| crystal | space group | system | method | remark | result |
|---|---|---|---|---|---|
| ordered In0.8Al0.2P0.2As0.8 | No. 8 | - | GGA-PBE | - | lattice constant a 7.409 Å; lattice constant b 4.278 Å; lattice constant c 17.65 Å |
| CdSnF6 | No. 148 | neutral Sn-site vacancy (V_Sn), under +1.2% of biaxial strain in the (0001) plane, 32-atom cell | GGA-PBE | doubtful | net spin moment of the cell 4.001 μB |